{"formula": "a 5-atom Mg cluster on α-cristobalite SiO2(101) with 4.9 single silanols per nm²", "case": "lowest form found, unreacted with the surface", "xc": "r²SCAN+rVV10", "remark": "this method missed its lab check; may include a change of the surface itself", "energy gain per atom on clustering of isolated adatoms (positive if clustering is favourable) [eV]": 0.52, "dissociation energy for loss of one atom as an isolated adatom [eV]": 0.67, "energy per atom above the bulk-metal reference [eV]": 1.10, "average binding energy per atom of the supported cluster, free-atom reference (positive = bound) [eV]": 0.72, "E_frag (3 + 2 atoms, fragments adsorbed) [eV]": 1.64}
{"formula": "gaseous ScS", "case": "name: scandium monosulfide", "xc": "binary-encounter-Bethe (BEB) theory on G0W0 levels//ωB97X-D3(BJ)", "remark": "not checked against measurements", "kiz (Maxwellian, Te = 2 eV) [m³/s]": 1.5e-15, "kiz (Maxwellian, Te = 3 eV) [m³/s]": 7.6e-15, "kiz (Maxwellian, Te = 5 eV) [m³/s]": 3.1e-14, "kiz (Maxwellian, Te = 10 eV) [m³/s]": 1.1e-13}
{"formula": "zircon-type hafnium silicate", "case": "defect pair of O-site F and Hf-site Y, charge -1, spin 1/2, about Cs symmetry, nucleus: O with 1 Si at 1.64 Å and 2 Hf at 2.12 to 2.18 Å, 2.88 Å from the atom with the most spin", "xc": "r²SCAN on HSE06 geometries", "remark": "this charge is never the stable one", "quadrupolar coupling constant χ of oxygen-17 [MHz]": -2.53, "net unpaired spin inside the atomic Voronoi polyhedron [electrons]": 0.067}
{"formula": "reaction Hf(CH3O)(MeCp)* → Hf(MeCp)* + CH3O* on Hf/N-terminated HfN(100)", "xc": "rev-vdW-DF2", "remark": "this method missed its lab check", "intrinsic activation energy of the surface step, from the adsorbed reactant [eV]": 1.70}
{"formula": "non-crystalline In–Ga–Zn oxide with [In]:[Ga]:[Zn] = 3:1:1", "case": "O atom (of a hydroxyl; neighbours In at 2.20 Å (which has 5 O), In at 2.22 Å (5 O), In at 2.40 Å (6 O); H at 1.003 Å; 1.0 Å from the defect) at interstitial H (charge +1; as a hydroxyl; nearest metals In at 2.6 Å, Ga at 2.7 Å, In at 2.7 Å, In at 2.8 Å and In at 2.8 Å)", "xc": "r2SCAN", "remark": "not checked against measurements; a learned potential made the glass; without the cell's charged background, about 0.2 eV higher per unit of positive charge; with the core hole its sign may differ", "O 1s binding energy shift in the initial-state approximation, relative to the O mean in the pristine film [eV]": 0.57, "ΔEB(O 1s, initial state) with respect to the same site in the defect-free cell [eV]": 0.81}
{"formula": "sphalerite-type ZnS(110) with a 2:1 mix of molecular and dissociated (SH + H) H₂S, totaling one molecule per surface Zn", "case": "band of the S-H stretch of weakly hydrogen-bonded SH bonded to three Zn (2 modes per cell), in-plane cell area of 1.2 nm²", "xc": "PBEsol", "intensity-weighted mean harmonic frequency [cm-1]": 2426}
{"formula": "short-circuited Pt(111)/wurtzite Al₀.₆₇Sc₀.₃₃N(0001)/Pt(111) capacitor", "case": "8 cation planes thick, ordered alloy with zigzag chains of the rarer cation, fcc Pt strained to fit the film, abrupt single-domain model, polarized from bottom to top, with one added N atom in the layer of cation plane 3 from the bottom, one per 55 Å², neutral cell", "xc": "r²SCAN+rVV10", "remark": "not checked against measurements", "d(N–Sc) from the added N to the nearest Sc, relaxed [angstrom]": 2.10, "distance from the added N to the nearest N (after relaxation) [Å]": 1.37, "d(N–Al) from the added N to the nearest Al, relaxed [angstrom]": 1.82}
{"formula": "non-crystalline In–Ga–Zn oxide with [In]:[Ga]:[Zn] = 3:2:1", "case": "In atom (bonded to 6 O at 2.07 to 2.32 Å), quenched, defect-free, sample ID 6", "xc": "r2SCAN", "remark": "such values missed their lab check, which had only other elements; a learned potential made the glass", "¹¹⁵In NMR quadrupolar coupling parameter C_Q [MHz]": -254, "asymmetry parameter η of the electric field gradient tensor": 0.56}
{"formula": "reaction Ru(cymene)(tmm)* → Ru(CH2C(CH)CH2)(cymene)* + H* on Ru(0001) precovered with 5.0 O per nm²", "case": "1.59 nm² cell, cymene: p-cymene, tmm: trimethylenemethane", "xc": "harmonic transition-state theory on r²SCAN+rVV10//rev-vdW-DF2", "remark": "the same calculation in rev-vdW-DF2 missed its lab check on clean surfaces' barriers; the barrier may be too low, as DFT didn't follow the whole path; may be too fast, as any rise to the separated fragments isn't counted", "log10 of the forward rate constant in s⁻¹ at 200 °C": 9.0, "log10 of the forward rate constant in s⁻¹ at 300 °C": 9.8, "log10 of the forward rate constant in s⁻¹ at 400 °C": 10.4}
{"formula": "Ge(100)-(2×1), with one H on each dimer atom", "case": "band of the skeletal bend at N bonded to two C and Ge (mixed with the motion of the slab's own bonds; skeletal bend at Ge bonded to three Ge and N; the lower in wavenumber of 2 such; one mode per cell) at the reacting site after the step Ge-H* + Hf(NEtMe)4 → Ge-NEtMe* + HfH(NEtMe)3, 1.3 nm² cell", "xc": "PBEsol", "remark": "not checked against measurements; the product may have lower forms; rough, from few k-points", "IIR per cell (in-plane, x + y) [km/mol]": 42}
{"formula": "non-crystalline In–Ga–Zn oxide with [In]:[Ga]:[Zn] = 4:2:3", "case": "Ga atom (neighbours O at 1.81, 1.84 and 1.90 Å; H at 1.59 Å; nearest metal Zn at 2.95 Å; 1.59 Å from the defect) at an O vacancy holding one H (charge -1; as H on metal; the missing O was bonded to 2 In and 1 Ga; nearest metals In at 1.8 Å, In at 1.8 Å, Ga at 2.1 Å, In at 3.1 Å and Ga at 3.2 Å)", "xc": "r²SCAN ΔSCF", "remark": "not checked against measurements; a learned potential made the glass; it may ionize in a larger cell; metals trap two of the electrons, and in HSE06 such forms are almost never as stable as charge +1; without the cell's charged background, about 0.2 eV higher per unit of positive charge", "ΔEB(Ga 2p) with respect to the pristine-film Ga average [eV]": 0.17}
{"formula": "H-transfer step from adsorbed CH₂CCH(CH₂)O to the Rh(100) surface, CH₂CCH(CH₂)O* → CH₂CH(O)CCH* + H*", "xc": "r²SCAN+rVV10//rev-vdW-DF2", "remark": "the same calculation in rev-vdW-DF2 missed its lab check", "intrinsic activation energy of the surface step, from the adsorbed reactant [eV]": 0.28}
{"formula": "clean Pt(111)", "case": "ordered monolayer of the phosphonic acid C12H27O3P (R-PO(OH)2 → RPO3H* + ½ H2, R = dodecyl), packing density 4.28 molecules/nm², 2 per supercell", "xc": "optB88-vdW on rev-vdW-DF2 geometries", "remark": "not checked against measurements", "monolayer formation energy per molecule from the uncoated substrate and the vapor (negative values favorable) [eV]": -2.20}
{"formula": "clean (010) face of orthorhombic NiSi (Pnma, shortest axis b)", "case": "C atom (bonded to 3 H and C; one of 9 alike) of intact adsorbed Ta(NtBu)(NEt2)3, adsorption density 0.44 nm⁻²", "xc": "r²SCAN+rVV10", "remark": "the thin slab distorts; the surface is metastable, as it has a lower form", "C–H bond length [angstrom]": 1.09, "carbon–carbon bond length [angstrom]": 1.52, "height relative to the topmost heavy atom of the surface before adsorption [angstrom]": 4.9}
{"formula": "rhombohedral barium titanate", "sg": "R3m", "case": "Ba-site Y", "xc": "DD-RSH-CAM", "remark": "not converged with the cell's size; this method missed its lab check on levels", "emission bandwidth at 300 K for hole capture by a center of charge 0 [eV]": 0.74}
{"formula": "oxygen transfer to the surface (WOF* → WF* + O*) on tetragonal WSi₂(112) with Si termination and an initial O adatom density of 9.6 nm⁻²", "case": "in-plane cell area 1.24 nm²", "xc": "RPBE//rev-vdW-DF2", "remark": "the surface itself rearranges; the layer rearranges into a lower form than its reference; an adsorbed state may be short-lived; the layer has a lower arrangement that the search missed; the barrier may be too high, as the path starts above the reactants' lowest state; the saddle has no imaginary mode on a rigid slab; the layer rearranges into a higher form than its reference, and a lower one may exist; the search may have missed a lower arrangement of the layer; may include a further rebuilding of the surface; the barrier may be too low, as DFT didn't follow the whole path", "activation energy of the reverse reaction from the separately adsorbed products [eV]": 1.93}